Simulation summary

Crystal & Case & Theory & Magnetic moment within the Ga(OH)'s atomic spheres (at 10.3 fs) [μB] & Magnetic moment within the Ga(OH)'s atomic spheres (at 20.8 fs) [μB] & Magnetic moment within the Ga(OH)'s atomic spheres (at 34.3 fs) [μB] & Magnetic moment within the Ga(OH)'s atomic spheres (at 50.8 fs) [μB] & Magnetic moment within the Ga(OH)'s atomic spheres (at 73.3 fs) [μB] & Magnetic moment within the Ga(OH)'s atomic spheres (at 103.3 fs) [μB] \\
\hline
GaN(10$\bar{1}$0) terminated by one OH per surface Ga atom and one H per surface N atom & recoil ejection of Ga(OH) from the surface, Ga(OH) launched as a whole with 12.06 eV along the outward normal, its Ga having 3 bonds to surface N and lying 2.15 Å below the outermost atom, 0.99 nm² surface cell, T = 0 K, single trajectory & r2SCAN molecular dynamics & 0.00 & 0.00 & 0.00 & 0.00 & 0.21 & 0.33 \\